{"formula": "the aqueous cleavage of the Si-O bond of SiH(OH)2-OSiH3 (a cluster model of hydrogen silsesquioxane) by OH⁻", "case": "3 further explicit waters, etchant at 1 mol/L, associative path", "xc": "r2SCAN-D4/SMD//B3LYP-D4", "remark": "this method missed its lab check", "free energy of the pre-reaction complex with respect to the isolated reactants at 25 °C [kJ mol⁻¹]": -21.5, "Gibbs free energy of the first transition state (Si-O bond formation) relative to the separated reactants at 25 °C [kJ mol⁻¹]": 30.1, "ΔG_IM relative to the sum of the isolated reactants (adduct intermediate, T = 25 °C) [kJ mol⁻¹]": 4.9, "ΔG‡(TS2) with respect to the separated reactants for Si–O bond scission at 25 °C [kJ mol⁻¹]": 14.1, "Gibbs free energy change from the separated reactants to the product complex at 25 °C [kJ mol⁻¹]": -23.6}
{"formula": "clean Si(001)-2×1 with one Sn atom at the nearest top-layer site of the same type, not bonded to the site", "case": "reaction SiH3CH3(g) → SiH2CH3* + H* (dissociative adsorption) at the two atoms of one dimer (bare Si and bare Si), 2.36 nm² cell", "xc": "transition-state theory on rev-vdW-DF2//r2SCAN+rVV10", "remark": "r2SCAN+rVV10 missed its lab check on barriers", "common logarithm of the barrier-crossing frequency per free site, in s⁻¹, from the gas at 1 Torr and 400 °C": 2.4, "common logarithm of the barrier-crossing frequency per free site, in s⁻¹, from the gas at 1 Torr and 600 °C": 2.3, "common logarithm of the barrier-crossing frequency per free site, in s⁻¹, from the gas at 1 Torr and 800 °C": 2.3, "common logarithm of the barrier-crossing frequency per free site, in s⁻¹, from the gas at 1 Torr and 1000 °C": 2.4, "log10 of the rate constant in s⁻¹ from the adsorbed state at 400 °C": 9.0, "log10 of the rate constant in s⁻¹ from the adsorbed state at 600 °C": 9.7}
{"formula": "F⁻ + OsOF3 dissociation channel of isolated OsOF4⁻", "xc": "ωB97M-V//ωB97X-D3(BJ)", "remark": "not checked against measurements", "dissociation energy at 0 K [eV]": 3.80}
{"formula": "Si0.5Ge0.5(100)-(2×1), with one H on each dimer atom", "case": "etch step (*GeH)(*Si)2SiH + HF(g) → (*Si)2SiHF + *GeH2 (HF breaking the Si-Ge dimer bond), at the Si that starts bonded to H at 1.49, Si at 2.35, Si at 2.36 and Ge at 2.46 Å, whose 2.46 Å bond breaks, 1.22 nm² cell", "xc": "transition-state theory on HSE06-D3(BJ)//r2SCAN+rVV10 with a ωB97M-V cluster correction", "remark": "r2SCAN+rVV10 missed its lab check on barriers; one random arrangement of the alloy", "log10 of the elementary-step rate per free surface site in s⁻¹ from the gas at p = 1 Torr and T = 25 °C": -19.3, "log10 of the elementary-step rate per free surface site in s⁻¹ from the gas at p = 1 Torr and T = 250 °C": -9.5, "log10 of the elementary-step rate per free surface site in s⁻¹ from the gas at p = 1 Torr and T = 600 °C": -4.2, "log10 of the rate constant in s⁻¹ for reaction from the adsorbed state at 25 °C": -12.4}
{"formula": "the aqueous cleavage of the Ti-N bond of Ti(OH)3-NHTi(OH)3 (a cluster model of the oxidised surface of a nitride of Ti) by H3PO4", "case": "3 further explicit waters, etchant at 1 mol/L, a path on which the metal first binds the new group", "xc": "PBE0-D3(BJ)/SMD//B3LYP-D4", "remark": "this method missed its lab check; includes the metal's uptake of water; the metal may hold too few waters; forms with a further bridge, which can be much lower, were left out", "free energy of the pre-reaction complex with respect to the isolated reactants at 25 °C [kJ mol⁻¹]": -27.0, "Gibbs free energy of the first transition state (Ti-O bond formation) relative to the separated reactants at 25 °C [kJ mol⁻¹]": -10.6, "ΔG(INT) relative to isolated reactants (bond unbroken, new metal-bound group other than H₂O, T = 25 °C) [kJ mol⁻¹]": -59.2, "ΔG‡(TS2) with respect to the separated reactants for Ti–N bond scission at 25 °C [kJ mol⁻¹]": -33.7, "Gibbs free energy change from the separated reactants to the product complex at 25 °C [kJ mol⁻¹]": -90.5}
{"formula": "gaseous Ta(O)Me", "case": "name: methyloxotantalum", "xc": "B2GP-PLYP-D3(BJ)//ωB97X-D3(BJ)", "E(triplet) − E(singlet) [eV]": 0.10}
{"formula": "amorphous SiO2 surface with OH at an areal density of 4.1 nm⁻²", "case": "Hf atom (bonded to 4 Cl, and to 2 O of the surface) of intact adsorbed HfCl4, coverage 0.69 per nm²", "xc": "r2SCAN on r2SCAN+rVV10 geometries", "remark": "one small patch, and a learned potential made the glass; the surface is metastable, as it has a lower form", "initial-state Bader charge of Hf (no core hole) [e]": 2.44, "Q_Bader of Hf (final state, incl. core-hole charge) [e]": 2.46, "core-hole-induced increase in the adsorbate's Bader electron count (overestimates CT)": 0.17}
{"formula": "the reaction (Cp)* → cyclo[CCHCHCHCH]* + H* on Hf/N-terminated HfN(100)", "xc": "rev-vdW-DF2", "remark": "not checked against measurements; the program warned about an electronic state", "energy change of the surface reaction, each species adsorbed on its own [eV]": 0.37}
{"formula": "dication [Fe(NH2OH)2(H2O)4]²⁺ in water", "case": "octahedral, quintet, ligand bound by 2 O on N, protonated at amine N ×2; ligand, in any protonation state: hydroxylamine", "xc": "ωB97M-V/SMD//B3LYP-D4 with no outer waters", "net atomic charge of iron from intrinsic atomic orbitals [e]": 1.41, "avg. IAO charge on a bound NH2OH ligand [e]": 0.12, "average IAO charge per water ligand [e]": 0.09, "IAO charge on the most positive H [e]": 0.434, "spin population on Fe": 3.77}
{"formula": "trigonal ZrCu2P2", "sg": "No. 164", "case": "r2SCAN structure", "xc": "r2SCAN + Boltzmann transport with a constant mean free path", "remark": "not checked against measurements", "transverse orbital magnetoresistance Δρ/ρ at Bλ = 100 T nm (averaged over three axes) [%]": 2.6, "transverse orbital magnetoresistance Δρ/ρ at Bλ = 1000 T nm (averaged over three axes) [%]": 88, "orbital LMR at B × MFP = 100 T nm (mean of three axes) [%]": 1.2, "orbital LMR at B × MFP = 1000 T nm (mean of three axes) [%]": 31}
{"formula": "6-atom In cluster on the bare ZrN(100) surface", "case": "lowest form found, unreacted with the surface", "xc": "RPBE", "remark": "the same calculation in r2SCAN+rVV10 missed its lab check", "binding energy per atom relative to isolated adatoms (positive = bound) [eV]": 0.35, "average binding energy per atom of the supported cluster, free-atom reference (positive = bound) [eV]": 1.96, "reaction energy for dissociation into adsorbed fragments of 4 and 2 atoms [eV]": -0.01, "reaction energy for dissociation into adsorbed fragments of 3 and 3 atoms [eV]": 0.34}
{"formula": "amorphous In-Ga-Zn oxide (In:Ga:Zn = 2:1:1)", "case": "metal with the most spin at an O vacancy (charge +1)", "xc": "LAK on r2SCAN geometries", "remark": "not checked against measurements; a learned potential made the glass; the isotropic part lacks core polarization; such forms are almost never the stable ones; most sites may ionize in a larger cell", "isotropic ¹¹⁵In hyperfine coupling (mean over 17 sites where that is In) [MHz]": 2428, "isotropic part of the ¹¹⁵In hyperfine tensor (lowest across 17 sites where the atom concerned is In) [MHz]": 1203, "maximum isotropic ¹¹⁵In hyperfine coupling constant among 17 sites where that atom is In [MHz]": 4073, "scatter (1σ) of the isotropic ¹¹⁵In hyperfine coupling (over 17 sites where that is In) [MHz]": 1003, "isotropic ¹¹⁵In hyperfine coupling (mean over the 10 sites where it's bonded to 4 O) [MHz]": 2798, "isotropic ¹¹⁵In hyperfine coupling (mean over the 7 sites where it's bonded to 5 O) [MHz]": 1900}
{"formula": "hexagonal Zr6PtSb2", "sg": "No. 189", "case": "r2SCAN structure", "xc": "r2SCAN+SOC + Boltzmann transport with a constant mean free path", "remark": "the same calculation in r2SCAN missed its lab check; so anisotropic that a polycrystal's value can lie far from the mean", "normal Hall coefficient at 295 K (low field along a, negative for n-type conduction) [×10⁻¹⁰ m³/C]": -0.013, "initial slope dρ_H/dB of the ordinary Hall resistivity at 295 K for B ∥ c (negative if electron-like) [×10⁻¹⁰ m³/C]": 21.4, "directional mean of the ordinary Hall coefficient for ω_cτ ≪ 1 at 295 K (R_H < 0 for electrons) [×10⁻¹⁰ m³/C]": 7.13}
{"formula": "the reaction AlCpCl2* → AlCl2* + (Cp)* on Al/Ir-terminated IrAl(110)", "xc": "RPBE//rev-vdW-DF2", "remark": "this method puts whole depositions too far uphill", "energy change of the surface reaction, each species adsorbed on its own [eV]": -0.14}
{"formula": "the gas-phase dissociative electron attachment e⁻ + Ir(dmae) → Ir + dmae⁻", "case": "dmae: 2-dimethylaminoethoxo", "xc": "B2GP-PLYP-D3(BJ)//ωB97X-D3(BJ)", "remark": "not checked against measurements", "thermodynamic threshold energy at 0 K [eV]": 1.83}
{"formula": "V_O containing one H in amorphous In_1Ga_3Zn_6O_x", "xc": "HISS", "remark": "a learned potential made the glass; not checked against measurements; some of its traps are shallow in r2SCAN, and may ionise in a larger cell", "site-to-site standard deviation of the +1/-1 thermodynamic transition level [eV]": 0.22, "standard deviation of the (+1/-1) charge transition level over sites, after any downhill hop in each charge state [eV]": 0.19}